First-principles data

When ordered Sn₀.₂₅Si₀.₂₅Ge₀.₅ (#122) ((001) biaxial strain, ε = -3%) is calculated with BLYP, the volume is 26.4 Å³ per atom.